formula, symmetry, theory, bulk modulus B [GPa], measured
ordered Si0.5Ge0.5, No. 194, DFT (PBE), 72, -
MgZnO2, P3m1, AM05, 128, -
ordered RuNiSi0.5Ge0.5, No. 156, PET-OMat-S (machine-learned potential), 215, -
Sc4CdSnC2, No. 187, SevenNet-l3i5 (machine-learned potential), 81, -
MgY4ScIr2, No. 166, PET-OMat-S (machine-learned potential), 76, -
rock-salt TiN, Fm-3m, DFT (PBEsol), 301, bulk modulus 288 GPa (rock salt (B1))
TiPN3, No. 38, r2SCAN meta-GGA, 191, -
SnC7, P-43m, PET-OMAD-S+D3(BJ) (machine-learned potential), 285, -